{"formula": "GdSI", "case": "2D form", "xc": "optPBE-vdW", "maximum site-projected spin moment [μB]": 6.754}
{"formula": "LuVO₄", "sg": "C2/c", "case": "Re_Lu, 1 in every 4 substituted", "xc": "HSE06", "remark": "doubtful: two programs disagree under PBEsol", "maximum site-projected spin moment [μB]": 1.729}